DFT results

triclinic RbBa(BF4)F2 (#1); HSE06; theoretical band gap: 8.5 eV
LiNbO3-type ZnGeO3 (R3c); HSE06; theoretical band gap: 3.7 eV
triclinic C7H10CuO10 (#2); HSE06; theoretical band gap: 4.2 eV
monoclinic ordered PdSn0.75Ge0.25 (#6); HSE06; theoretical band gap: 0.0 eV
orthorhombic calcium titanium iridium oxide (CaTi2IrO8) (#65); HSE06; theoretical band gap: 1.2 eV
Rb2GeF4 (Cmcm); HSE06; theoretical band gap: 3.8 eV
orthorhombic Ba-Mg-Rh compound BaMg3Rh2 (#63); r2SCAN; theoretical band gap: 0.0 eV
CaMg5Rh2 (Immm); r2SCAN; theoretical band gap: 0.0 eV
cis-Pt(NH3)2Cl2; HSE06; theoretical band gap: 3.2 eV
monoclinic magnesium manganese chloride (Mg5MnCl12) (#12); HSE06; theoretical band gap: 5.6 eV
Mn2AuS4 (Fd-3m); HSE06; theoretical band gap: 0.0 eV
orthorhombic potassium thallium cadmium fluoride (K2TlCdF5) (#71); HSE06; theoretical band gap: 6.0 eV
hexagonal cesium sodium bismuth arsenide (Cs4Na2BiAs) (#187); HSE06; theoretical band gap: 0.7 eV
monoclinic lithium calcium protactinium selenide (Li3Ca2PaSe6) (#12); r2SCAN; theoretical band gap: 1.9 eV
triclinic Bi2S6O21 (#2); HSE06; theoretical band gap: 6.0 eV
hexagonal ε-NbN; r2SCAN; theoretical band gap: 0.0 eV; vs expt.: NbN (phase not stated): band gap 0 eV (a metal, no gap)
rhombohedral Sr3In(BO3)3 (#148); HSE06; theoretical band gap: 5.6 eV
orthorhombic Zn2AlO2N (#36); HSE06; theoretical band gap: 3.3 eV
triclinic sodium lithium nickel chloride (Na2LiNiCl6) (#1); HSE06; theoretical band gap: 1.2 eV
rhombohedral strontium lead arsenide (SrPb2As2) (#166); HSE06; theoretical band gap: 0.1 eV
trigonal thallium cerium molybdenum oxide (TlCeMo2O8) (#164); HSE06; theoretical band gap: 3.0 eV
hexagonal titanium iridium silicide (TiIrSi) (#189); r2SCAN; theoretical band gap: 0.0 eV
triclinic NbCl4F (#2); HSE06; theoretical band gap: 3.7 eV
tetragonal rubidium platinum hydride (Rb3PtH5) (#127); GW (G0W0@r2SCAN); theoretical band gap: 5.1 eV
trigonal barium iron aluminum fluoride (Ba2Fe2AlF11) (#145); HSE06; theoretical band gap: 4.0 eV
orthorhombic cesium dysprosium cadmium telluride (CsDyCdTe3) (#63); HSE06 (remark: 4f levels left out); theoretical band gap: 2.2 eV
monoclinic potassium lithium tungsten sulfide (KLiWS4) (#11); HSE06; theoretical band gap: 2.4 eV
tetragonal SrFe2AsP (#107); HSE06; theoretical band gap: 0.1 eV
tetragonal cesium silver iodide (Cs5AgI4) (#139); HSE06; theoretical band gap: 2.1 eV
orthorhombic yttrium rhodium germanide (Y3Rh4Ge4) (#71); r2SCAN; theoretical band gap: 0.0 eV
triclinic MnTa3(PO4)6 (#1); HSE06; theoretical band gap: 3.0 eV
hexagonal Na3LuSi2O7 (#176); HSE06; theoretical band gap: 5.7 eV